DFT results

compound  space group  system  theory  remark  result  experiment
Al2 Ga1 In1 O6  R3, #146  neutral antisite Al on the In sublattice, 40 atoms per supercell  DFT-PBEsol  -  avg. 1NN radial relaxation around the defect (+ outward, − inward) -0.161 angstrom; displacement d$_{max}$ of the most displaced host atom 0.217 angstrom  -
HfMoN2  P-6m2  (11-20) surface, 3.6 Å film  SevenNet-0 (machine-learned potential)  doubtful  surface formation energy 1.02 J/m2  -
B$_{3}$N$_{2}$P  P3m1  -  DFT-PBE  -  calculated band gap 0.00 eV  -
CoCu$_{3}$  Cmcm  Au atom occupying a Cu lattice site (next to 2 Co and 10 Cu), x_Au = 16.7%  DFT-PBEsol  -  average DOS within approximately ±0.4 eV of the Fermi level 0.724 states/eV per atom; spin polarisation in the vicinity of the Fermi level -57.64 %; net spin magnetization integrated over the cell 3.285 μB; largest local spin magnetic moment μ$_{spin}$ 1.665 μB  -
MgCd$_{3}$Zn$_{2}$O$_{6}$  P3m1  -  DFT-PBE  -  a 3.444 angstrom; c lattice constant 16.94 angstrom  -
Al$_{2}$TeSe  R3m  neutral Al self-interstitial, simulation box of 28 atoms  PBE+D3  -  calculated maximum bandgap in the neighbourhood of the Fermi energy 0.893 eV; calculated HOMO-LUMO gap 0.000 eV  -
aluminum (Al)  -  (111) thin film, slab thickness of about 12 Å  DFT-PBE  -  a 2.858 angstrom; average nearest-neighbour interatomic distance 2.858 angstrom; thickness excluding van der Waals radii 9.425 angstrom  -
tantalum pentoxide (Ta$_{2}$O$_{5}$)  Pmmn  (010) slab, d$_{slab}$ = 13.0 Å  DFT-PBEsol  -  electron affinity 4.78 eV  Ta2O5 (phase not stated): electron affinity 3.3 eV
NbMoSe3Te  P3m1  neutral Mo-on-Se antisite (site 2 of 3), under +0.8% of biaxial strain in the (0001) plane (on the ordered crystal's own axes), 24-atom cell  rev-vdW-DF2  -  avg. 1NN radial relaxation around the defect (+ outward, − inward) -0.175 angstrom; displacement d$_{max}$ of the most displaced host atom 0.179 angstrom  -
2H-lanthanum dibromide  -  -  PBE+D3(BJ)  -  enthalpy of formation -1.96 eV atom⁻¹  -
Ca$_{2}$WMoO$_{8}$  C2  N atom occupying an O lattice site (site 1 of 4), x_N = 12.5%  PBE0@PBE  -  calculated HOMO-LUMO gap 2.664 eV; net spin magnetization integrated over the cell 1 μB; largest local spin magnetic moment μ$_{spin}$ 0.248 μB  -
Mo$_{2}$Co$_{2}$Ni  I4/mmm  -  PET-OMat-S (machine-learned potential)  -  isotropic shear modulus μ (Hill approximation) 60.14 GPa; Hill-averaged Young's modulus 165.5 GPa; elastic tensor component C$_{11}$ 367.6 GPa; elastic tensor component C$_{12}$ 126.9 GPa; elastic tensor component C$_{13}$ 179.3 GPa; elastic tensor component C$_{33}$ 296.9 GPa  -
zinc-blende AlAs  F-43m  (110) surface, 6.1 Å film  DFT (r2SCAN)  -  electron affinity 5.03 eV  AlAs (F-43m): electron affinity 3.5 eV (300 K)
FePbGeTaO6  F-43m  -  BLYP  -  net magnetic moment μ 0.50 μB/atom  -
silicon carbide (SiC)  Cm  Al atom occupying a Si lattice site (site 6 of 6), 1 in every 12 substituted  DFT-PBEsol  doubtful: the moment doesn't fit the electron count, so bands are partly filled on this k-mesh  net spin magnetization integrated over the cell 0.503 μB; largest local spin magnetic moment μ$_{spin}$ 0.085 μB  -
YScAl$_{2}$N$_{4}$  Pmm2  -  DFT-PBEsol  -  ρ 4.746 g/cc; average nearest-neighbour interatomic distance 2.099 angstrom; a 3.058 angstrom; unit cell dimension b 4.542 angstrom; c lattice constant 6.142 angstrom; mean bond length at the Al site for 6-fold coordination 2.137 angstrom  -
K$_{2}$Pb$_{2}$PSb  P3m1  (11$\bar{2}$0) slab, d$_{slab}$ = 8.9 Å  HSE06@PBE  -  calculated band gap 0.74 eV  -
GaAl2Sb3  P3m1  (11-20) surface, 8.8 Å film  PBE+D3  -  electron affinity 3.99 eV  -
In$_{5}$GaTe$_{3}$Se$_{3}$  Cm  isolated sheet, 1-layer slab  r²SCAN+D3(BJ)  -  enthalpy of formation -0.48 eV atom⁻¹  -
Rb$_{4}$B$_{4}$Se$_{5}$S$_{7}$  P1  -  PET-MAD-S 1.6+D3(BJ) (machine-learned potential)  -  S-wave velocity of the polycrystalline material 1.710 km s⁻¹; Debye temperature derived from elastic moduli 197.4 K  -
Al5As4Sb  R3m  (11-20) surface, 6.1 Å film  revPBE+D3(BJ)  -  electron affinity 5.04 eV  -
FeTeS  P2$_{1}$/c  (010) slab, d$_{slab}$ = 8.9 Å  DFT (LDA)  doubtful  average DOS within approximately ±0.2 eV of the Fermi level 0.724 states/eV per atom  -
Ba2OI2  Ibam  neutral O vacancy, 30-atom cell  DFT (LDA)  doubtful: the moment doesn't fit the electron count, so bands are partly filled on this k-mesh  net spin magnetization integrated over the cell 0.957 μB; largest local spin magnetic moment μ$_{spin}$ 0.023 μB  -
AlBNP  P-6m2  Ti substituting for Al, under +1.5% of biaxial strain in the (0001) plane (on the ordered crystal's own axes), 25% Ti  DFT (LDA)  doubtful  net spin magnetization integrated over the cell 0.153 μB; largest local spin magnetic moment μ$_{spin}$ 0.015 μB  -
AlB$_{2}$N$_{3}$  I$\bar{4}$m2  Cd atom occupying an Al lattice site, 1 in every 5 substituted  DFT-PBEsol  -  calculated maximum bandgap in the neighbourhood of the Fermi energy 2.811 eV; calculated HOMO-LUMO gap 0.000 eV  -
indium monoselenide (InSe)  R3m  -  optB88-vdW  -  V/N 30.8 Å3/atom  -
Sn3SeTe2  P-3m1  (11-20) surface, 4.5 Å film  DFT-PBEsol  -  electron affinity 3.63 eV  -
hafnium titanate (HfTiO$_{4}$)  I4$_{1}$/a  -  SevenNet-0 (machine-learned potential)  doubtful: the cell and its end members may not have kept one structure  ΔH$_{mix}$ relative to HfO$_{2}$ (P42/nmc) and TiO$_{2}$ (P42/nmc) -60.17 meV/atom  -
SnGeSeTe  R3m  -  DFT-PBE  -  a 4.248 angstrom; c lattice constant 21.75 angstrom  -
alpha-lithium iodate  -  N atom occupying an O lattice site, x_N = 16.7%  DFT-PBEsol  -  a 5.399 angstrom; c lattice constant 4.936 angstrom; average distance from the dopant site to its 3 nearest neighbors 2.090 angstrom; atomic volume change ΔΩ/Ω$_{0}$ -1.203 %  -
In$_{3}$AlGa$_{2}$P$_{6}$  P31m  neutral In antisite on the P site (next to 1 Al and 3 In), simulation box of 36 atoms  PBE0  -  calculated HOMO-LUMO gap 1.192 eV; largest local spin magnetic moment μ$_{spin}$ 0.334 μB  -
brookite (titanium dioxide)  -  (010) slab, d$_{slab}$ = 4.6 Å  hybrid DFT (HSE06)  -  calculated E$_{g}$^dir 5.040 eV  bulk TiO2 (brookite, Pbca): band gap 3.2 eV